Cs2RbGaF6 [C2/m] by r²SCAN => transverse acoustic velocity vT in polycrystalline form 1.917 km/s, elastic Debye temperature θD 238.4 K